Calculations on an O atom (bonded to 2 Ga and 1 Zn; 2.59 Å from the defect) at interstitial H (charge +1; as a hydroxyl; nearest metals Ga at 2.6 Å, Zn at 2.7 Å, In at 2.7 Å, In at 3.0 Å and In at 3.0 Å) in amorphous InGaZnO4 cooled from the melt at 270 K/ps with r²SCAN (remark: not checked against measurements; a learned potential made the glass; includes a lasting rearrangement of the glass; without the cell's charged background, about 0.2 eV higher per unit of positive charge; with the core hole its sign may differ) yield an initial-state O 1s core-level shift (CLS) from the mean O binding energy in the defect-free film of 0.03 eV and a change in the atom's initial-state O 1s binding energy on introducing the defect of -0.23 eV. With HSE06 on r2SCAN geometries, we obtain for an O atom (bonded to 2 In and 2 Zn at 1.98 to 2.27 Å) in a-InGaZnO (In:Ga:Zn = 2:2:1) (sample 4, generated by quenching, no defect introduced) (remark: such values missed their lab check; a learned potential made the glass) a C_Q(¹⁷O) of 3.64 MHz.